First-principles data

Q: What does transition-state theory on RPBE//r2SCAN+rVV10 give for the reaction O-SiCl3* + OH → O-SiCl2(OH)* + Cl (ligand's substitution by a radical; following O-H* + SiCl4 → O-SiCl3* + HCl; the grafted Si is bonded to one O of the surface) on α-cristobalite SiO2(101) surface with 4.9 single silanol groups/nm² (1.63 nm² supercell) (remark: not checked against measurements; a barrierless path may exist; a lower path may exist)?
A: The log10 of the barrier-crossing rate in s⁻¹ per vacant site from the gas phase at 100 °C and 1 Torr is 0.3, the log10 of the barrier-crossing rate in s⁻¹ per vacant site from the gas phase at 200 °C and 1 Torr is 0.8, the log10 of the barrier-crossing rate in s⁻¹ per vacant site from the gas phase at 300 °C and 1 Torr is 1.2 and the log10 of the barrier-crossing rate in s⁻¹ per vacant site from the gas phase at 400 °C and 1 Torr is 1.5.

Task: estimate the ωB97M-V//r2SCAN+rVV10 result for the reaction Zr(CO)* + CO(g) → Zr(CO)2* at a top Zr atom (originally bonded to 6 F) on amorphous ZrF4 (1.39 nm² cell) (remark: not checked against measurements; one site of one small amorphous model).
Answer: reaction energy for uptake of the ligand -0.36 eV

Q: What does r2SCAN+rVV10 give for a loss peak (mostly the antisymmetric N-C stretch of CH2 bonded to C and N) in the infrared difference spectrum (after less before, reacting groups only, field normal to the surface, 20 cm-1 line width) of the step O-SiH2(NEt2)* + H2O → O-SiH2(OH)* + HNEt2 (earlier: SiH2(NEt2)2 binds at O-H and loses NEt2 as HNEt2) on amorphous InGaZnO4 with 6.9 OH/nm² (cell area 1.2 nm²) (remark: such values missed their lab check in r2SCAN+rVV10; one small patch, and a learned potential made the glass; the product may have lower forms)?
A: The harmonic frequency ω is 1178 cm⁻¹.

Task: estimate the HISS result for oxygen interstitial near the heterointerface of an amorphous HfO2 film on amorphous InGa3Zn2O8 (interface 1, 0.3 Å into a-InGa3Zn2O8, charge +1: bonded to 1 O + 2 Zn, charge -2: bonded to 2 Hf + 2 Zn) (remark: one site in one model; not converged with the cell's size; the same calculation in HSE06 missed its lab check).
Answer: +1/0 CTL referenced to the VBM of amorphous InGa3Zn2O8 2.28 eV

Task: estimate the r2SCAN+rVV10 result for sphalerite-structure BeO:Zn (8.33 at.% of cations) (fully relaxed, single Be44Zn4O48 SQS) (remark: not checked against measurements).
Answer: lattice constant a 3.856 Å

Task: estimate the one-shot HSE06 on r2SCAN+rVV10 orbitals and geometries result for an isolated slab with 7 metal-atom layers built from bulk non-polar Pbcn ZrO2 in the (011) orientation (clean slab, indexed to a 5.0 × 5.6 × 5.2 Å bulk cell) (remark: not checked against measurements; the Pbcn crystal isn't quite a minimum; it may have no barrier to the lower form; only metastable; the k-mesh can miss a band edge).
Answer: E_ea averaged over the two sides 1.38 eV

Task: estimate the harmonic transition-state theory on rev-vdW-DF2 result for the reaction RuCl2(CO)3* → RuCl2(CO)2* + CO* on Al-terminated RuAl(100) precovered with 1.9 CH3CH(CH2)CH3 per nm² (1.07 nm² cell) (remark: this method missed its lab check on clean surfaces' barriers; it may split as it lands; may be too fast, as any rise to the separated fragments isn't counted).
Answer: log10 k_f(200 °C) in s⁻¹ 3.2, log10 k_f(300 °C) in s⁻¹ 4.6 and log10 k_f(400 °C) in s⁻¹ 5.6

Task: estimate the r2SCAN+rVV10 result for the 8-cation-layer unsupported (100) slab of anatase TiO2 (space group I41/amd) (2×1 cell, 2 × (O → 2 Cl) on each face, 72 Å² cell) (remark: not checked against measurements).
Answer: relative change in interlayer spacing from the bulk value for cation layers 1 and 2 (layer 1 at the surface, mean of the two faces) 1.6 %, relative change in interlayer spacing from the bulk value for cation layers 2 and 3 (layer 1 at the surface, mean of the two faces) 0.8 %, relative change in interlayer spacing from the bulk value for cation layers 3 and 4 (layer 1 at the surface, mean of the two faces) 0.8 % and relative change in interlayer spacing from the bulk value for cation layers 4 and 5 (layer 1 at the surface, mean of the two faces) 0.2 %

Task: estimate the PBEsol on r2SCAN geometries result for an excess Y atom in non-crystalline Ta2O5 (E_F = (E_VBM + E_CBM)/2) (remark: not checked against measurements; a learned potential made the glass).
Answer: most stable charge state 3 e

Q: What does DLPNO-CCSD(T)/CBS//B3LYP-D4 plus ωB97M-V/SMD solvation with no outer waters give for the aqueous equilibrium [Sb(OH)6]⁻ + C4H6O6 ⇌ [Sb(C4H4O6)(OH)4]⁻ + 2 H2O (ligand, in any protonation state: L-tartrate) (remark: not checked against measurements, and ωB97M-V/SMD's mean absolute error on binding constants is 9.3 log units)?
A: The log K at 25 °C is 10.0.

Task: estimate the DD-PBE0 on HSE06 geometries result for P on C's site next to Ti on Si's site in 4H-SiC (space group P63mc) (4H polytype, charge 0, spin 1/2, on the quasi-cubic site of C and the quasi-cubic site of Si, about Cs symmetry, nucleus: Si with 3 C at 1.86 to 1.87 Å and 1 P at 2.15 Å, 3.76 Å from the atom with the most spin, mean of 2 alike) (remark: not fully relaxed; the isotropic part lacks core polarization).
Answer: ²⁹Si a_iso -22.6 MHz and anisotropic ²⁹Si hyperfine constant b (A∥ = a + 2b) -1.48 MHz

Q: What does LC-ωPBE-D3(BJ)/SMD//B3LYP-D4 with no outer waters give for the aqueous conversion of [TeO3]²⁻ (trigonal pyramidal, singlet) to [TeO2(OH)2]²⁻ (seesaw, singlet) (balanced by liquid water) (remark: not checked against measurements)?
A: The standard Gibbs free energy change at 25 °C is 15.5 kJ/mol.